Computed values

compound; case; method; remark; stable charge with the Fermi level at the VBM of 4H-SiC [e]; stable charge with the Fermi level at the CBM of 4H-SiC [e]
Si vacancy near the interface of SiO2 on 4H-SiC(11-20); 5.3 Å into the 4H-SiC from interface 2, at a site bonded to 4 C; HISS; "one site in one model; shallow levels aren't counted; the defect moves or rebonds away from this site"; 2; -3